DFT results

SrPtPd2As (C2/m)
functional: OFR2
electronic density of states near the Fermi level (within about 0.4 eV): 0.465 states/eV per atom

magnesium oxide (MgO) (Ibam), neutral H(i) defect, 48-atom cell, Mg-rich
functional: LDA
remark: doubtful: it includes the strain energy of another functional's geometry
formation energy: 1.75 eV

AlZnAg2Te4 (I-4), Ge(Al) defect, 1 in 4
functional: r2SCAN
electronic density of states near the Fermi level (within about 0.4 eV): 0.467 states/eV per atom

zinc perrhenate (ZnRe2O8) (P-3m1)
functional: SevenNet-l3i5+D3(BJ) (machine-learned potential)
formation energy: -1.57 eV per atom

InMo5V6 (Immm)
functional: HSE12s
electronic density of states near the Fermi level (within about 0.4 eV): 0.634 states/eV per atom

corundum-type gallium oxide, Hf(Ga) defect, 3.57% Hf
functional: r2SCAN
a: 5.021 Å
c-axis lattice parameter: 13.53 Å
average nearest-neighbor distance at the 6-coordinate dopant site: 2.076 Å
change in average atomic volume: 2.135 %

ZnPd5 (P-62m)
functional: PET-MAD-S 1.6 (machine-learned potential)
remark: without LO-TO splitting
highest phonon wavenumber at q = 0 (without LO–TO splitting): 219 cm⁻¹

Pt2La2Ca (P4/mbm)
functional: r2SCAN+SOC
remark: doubtful: it includes the strain energy of another functional's geometry
formation energy: -0.99 eV per atom